crystal  symmetry  system  theory  remark  result
ScCuGe  P-62m  -  LAK  -  density of states within about 0.4 eV of the Fermi level 0.183 states/eV per atom
Nb₂RuIr₉  P4/mmm  neutral missing Ru atom, 48 atoms/cell  HSE  -  density of states within about 0.4 eV of the Fermi level 0.473 states/eV per atom
2H-NbS2  P63/mmc  Ge substituting for Nb, 1 in 8  GFN1-xTB (tight binding)  doubtful: it relaxed to a cell whose proportions differ from the given one's by over 8%  density of states within about 0.4 eV of the Fermi level 0.944 states/eV per atom
CaLa₂CrO₆  R3̄  substitutional vanadium impurity at the Cr site, sublattice concentration 1/4  r²SCAN  doubtful: the cells may differ in a second way, such as a distortion that only some of them made, so their differences needn't come from the stated change  density of states within about 0.4 eV of the Fermi level 0.163 states/eV per atom
Pd2Ag7  P-62m  -  AM05  -  density of states within about 0.4 eV of the Fermi level 0.308 states/eV per atom
Sr3ScTi2O9  P-3m1  F substituting for O (next to 2 Ti), 1 in 18  r²SCAN  -  density of states within about 0.4 eV of the Fermi level 0.286 states/eV per atom
TiTe2  P63mc  neutral H interstitial, 24-atom cell  HSE06+D3(BJ)  -  density of states within about 0.4 eV of the Fermi level 0.256 states/eV per atom
NiAs-type SnCu  P63/mmc  Rh substituting for Sn, 1 in 16  GGA-PBEsol  -  density of states within about 0.4 eV of the Fermi level 0.375 states/eV per atom
CaAu₁₀Ag₂  P1̄  substitutional Li impurity at the Ag site, sublattice concentration 1/4  GGA-PBEsol  doubtful  density of states within about 0.4 eV of the Fermi level 0.265 states/eV per atom
LaAgIn₅  P4/mmm  -  PBEsol+D3(BJ)  -  density of states within about 0.4 eV of the Fermi level 0.463 states/eV per atom
Mg₂Rh₅CoB₂  P4/mbm  -  HSE  -  density of states within about 0.4 eV of the Fermi level 0.253 states/eV per atom; largest spin moment on one atom 2.475 μB
AuBi₂Te  R3̄m  neutral Au-on-Bi antisite, 28 atoms/cell  r²SCAN  -  density of states within about 0.4 eV of the Fermi level 0.493 states/eV per atom
Ba₂Hg  I4/mmm  substitutional Au impurity at the Hg site, sublattice concentration 1/9  N12  -  density of states within about 0.4 eV of the Fermi level 0.995 states/eV per atom
Pd₃Ni₃Ag₂Sn₄  P2/m  -  BEEF-vdW  -  density of states within about 0.4 eV of the Fermi level 0.382 states/eV per atom
Sr2Pt4Ga3Bi  C222  Zn substituting for Ga (4-fold site), 1 in 9  GGA-PBEsol  -  density of states within about 0.4 eV of the Fermi level 0.464 states/eV per atom
Ca2RhN2  I4/mmm  -  GGA-PBEsol  -  density of states within about 0.4 eV of the Fermi level 0.674 states/eV per atom
HfTaS2Se2  C2/m  Br substituting for S, 1 in 12  mBEEF  -  density of states within about 0.4 eV of the Fermi level 0.302 states/eV per atom
Hf₄W₂Al₅Sn  Cm  two solute atoms near each other  GGA-PBEsol  -  density of states within about 0.4 eV of the Fermi level 0.614 states/eV per atom; interaction energy of the pair (negative for attraction) 0.202 eV
Ru₃PtPd₂Si₃  Pm  neutral missing Ru atom (next to 3 Pd, 2 Pt, 3 Ru and 5 Si), 36 atoms/cell  r2SCAN+rVV10  -  density of states within about 0.4 eV of the Fermi level 0.602 states/eV per atom
Ag₂CuSnSe₄  I4̄2m  neutral Ag-on-Sn antisite, 32 atoms/cell  HISS  -  density of states within about 0.4 eV of the Fermi level 0.464 states/eV per atom
Ag₂Al  Cm  neutral missing Ag atom (site 3 of 4), 36 atoms/cell  GGA-PBEsol  -  density of states within about 0.4 eV of the Fermi level 0.285 states/eV per atom
Zr2Ni3CuGa2  P3m1  Sn substituting for Ga (next to 3 Cu and 3 Ni), 1 in 8  GGA-PBEsol  -  density of states within about 0.4 eV of the Fermi level 0.582 states/eV per atom
Pd3Au7  C2/m  -  OFR2  -  density of states within about 0.4 eV of the Fermi level 0.389 states/eV per atom
Hf₃Zr₃IrSb₂  P31m  substitutional Mo impurity at the Zr site, sublattice concentration 1/9  r²SCAN  -  density of states within about 0.4 eV of the Fermi level 0.635 states/eV per atom